Pd2NiAg3Sn2 (Pm), Au substituting for Pd (site 2 of 2), 1 in 8
functional: vdW-DF-cx
density of states within about 0.4 eV of the Fermi energy: 0.487 states/eV per atom